Calculated properties

DFT (PBEsol) gives Mn2SeTe (C222) (-1% uniaxial strain along [001]) a lattice constant a of 5.821 Å, a lattice constant b of 5.999 Å, a lattice constant c of 5.861 Å, a density of 5.136 g/cm³, a mean distance to the nearest neighbour of 2.510 Å and a shortest distance from Te to its first shell of neighbours of 2.647 Å.

DFT (r2SCAN) predicts that Ga3 Mg1 (Pm-3m, No. 221) (on the lattice of LuGa3) has an elastic constant C44 of 13.48 GPa, a Poisson's ratio (Hill average) of 0.382, a longitudinal speed of sound in a polycrystal of 3.625 km/s, a transverse speed of sound in a polycrystal of 1.582 km/s and an elastic Debye temperature of 202.4 K.

mBJ predicts that Cd1 Mn1 S2 (Cm, No. 8) (on the lattice of CdZnS2) has a largest spin moment on one atom of 4.424 μB.

PET-OMat-S (machine-learned potential) gives S1 Se2 Sn6 Te3 (C2/m, No. 12) a shear modulus (Hill average) of 19.84 GPa, a Young's modulus (Hill average) of 51.94 GPa, a Poisson's ratio (Hill average) of 0.309, a longitudinal speed of sound in a polycrystal of 3.463 km/s, a transverse speed of sound in a polycrystal of 1.821 km/s and an elastic Debye temperature of 195.7 K.